Q: What does DFT (r2SCAN) give for AlGaCdTe4 (space group Pc, No. 7)?
A: The formation energy is -0.52 eV per atom.

Task: estimate the DFT (PBE) result for AlCaBO4 (space group I-4, No. 82).
Answer: density 2.95 g/cm³, energy above competing phases 174 meV/atom and cohesive energy 6.17 eV/atom

Q: What does G0W0 from HSE06 give for Hg3AsO4Br (space group P213, No. 198)?
A: The least direct gap by G0W0 from HSE06 is 3.78 eV and the excess of the least direct gap over the band gap by G0W0 from HSE06 is 0.08 eV.

Task: estimate the r2SCAN+rVV10 result for HfURb2Se6 (space group Fm-3m, No. 225).
Answer: largest atomic moment 1.26 μB, magnetisation 0.00 T, size of the spin polarisation at Fermi level 0.0 % and lead of parallel spins over the best other order -7 meV per magnetic atom

Q: What does DFT (r2SCAN) give for ZnRh2Nb (space group I4/mmm, No. 139)?
A: The volume is 14.6 Å³ per atom.

Task: estimate the DFT (r2SCAN) result for TlBI4 (space group I-42m, No. 121).
Answer: formation energy -0.32 eV per atom

Q: What does DFT (r2SCAN) give for Al3ErC3 (space group P63/mmc, No. 194) (remark: 4f moments left out)?
A: The net magnetic moment is 0.00 μB per atom.

Task: estimate the r2SCAN+rVV10 result for WTa7BTe (space group Cmcm, No. 63).
Answer: density 15.24 g/cm³, energy above competing phases 39 meV/atom, cohesive energy 7.81 eV/atom and states at Fermi level 0.65 per eV per atom